{"formula": "V_As centre in the near-interface region of Al₂O₃ on cation-terminated In₀.₅Ga₀.₅As(001)", "case": "in the In₀.₅Ga₀.₅As slab, 4.8 Å away from its lower cation-terminated (001) boundary with Al₂O₃ (interface no. 2), bonded neighbours 2 Ga and 2 In", "xc": "HSE06", "remark": "one site in one model; one charge is only metastable; includes a wider rearrangement of the stack; this method missed its lab check; includes rebonding", "trap energy ET − Ev in In₀.₅Ga₀.₅As band-edge reference, vertical transition -1 → -2 [eV]": 1.37, "E(q = -2, geometry of q = -1) − E(q = -2, relaxed geometry) [eV]": 0.17, "trap energy ET − Ev in In₀.₅Ga₀.₅As band-edge reference, vertical transition -2 → -1 [eV]": 0.70, "E(q = -1, geometry of q = -2) − E(q = -1, relaxed geometry) [eV]": 0.50, "total mass-weighted displacement, -1/-2 [amu^½ Å]": 12.4}